DFT results

formula	symmetry	case	method	bulk modulus K [GPa]
AgAlO2	R-3m	fixed AgGaO2 cell	DFT-PBEsol	116
CaIn2As	P4/mmm	-	DFT-HSE06	42